Computed values

Calculations on a slab model of the orthorhombic Pca21 HfO2 (011) surface (free-standing, 8 cation layers) (polar axis c, with 1 HCl taken up on each face per 37 Å² cell) with r2SCAN+rVV10 (remark: not checked against measurements; it may have no barrier to the lower form; only metastable) yield a cation interlayer relaxation Δd_1,2 vs. bulk (counted from the P+ surface) of -18.1 %, a cation interlayer relaxation Δd_2,3 vs. bulk (counted from the P+ surface) of 10.4 %, a cation interlayer relaxation Δd_3,4 vs. bulk (counted from the P+ surface) of -3.0 %, a cation interlayer relaxation Δd_4,5 vs. bulk (counted from the P+ surface) of 4.8 %, a cation interlayer relaxation Δd_5,6 vs. bulk (counted from the P+ surface) of -4.1 % and a cation interlayer relaxation Δd_6,7 vs. bulk (counted from the P+ surface) of 7.1 %.
With r2SCAN+rVV10, we obtain for a substrate-free Hf0.5Zr0.5O2 film 12 cation layers thick, cut parallel to the (100) plane of the tetragonal P42/nmc crystal (indexed on a 3.6 × 3.6 × 5.2 Å cell, Hf and Zr in alternate planes, bare) (remark: this method missed its lab check; it may have no barrier to the lower form; only metastable) an interlayer relaxation between cation layers 1 and 2 relative to the bulk (numbered from the surface with the higher vacuum level) of -17.0 %, an interlayer relaxation between cation layers 2 and 3 relative to the bulk (numbered from the surface with the higher vacuum level) of 10.7 %, an interlayer relaxation between cation layers 3 and 4 relative to the bulk (numbered from the surface with the higher vacuum level) of -4.4 %, an interlayer relaxation between cation layers 4 and 5 relative to the bulk (numbered from the surface with the higher vacuum level) of 4.1 %, an interlayer relaxation between cation layers 5 and 6 relative to the bulk (numbered from the surface with the higher vacuum level) of -4.5 % and an interlayer relaxation between cation layers 6 and 7 relative to the bulk (numbered from the surface with the higher vacuum level) of 7.1 %.
Calculations on an M-phase (P21/c) ZrO2 (110) film with 8 layers of metal ions and vacuum on both sides (with 3 × (O replaced by 2 F) on each face per 39 Å² cell) with r2SCAN+rVV10 (remark: not checked against measurements) yield a relative change in interlayer spacing from the bulk value for cation layers 1 and 2 (layer 1 at the surface, mean of the two faces) of 5.7 %, a relative change in interlayer spacing from the bulk value for cation layers 2 and 3 (layer 1 at the surface, mean of the two faces) of -0.1 %, a relative change in interlayer spacing from the bulk value for cation layers 3 and 4 (layer 1 at the surface, mean of the two faces) of 0.6 % and a relative change in interlayer spacing from the bulk value for cation layers 4 and 5 (layer 1 at the surface, mean of the two faces) of -0.1 %.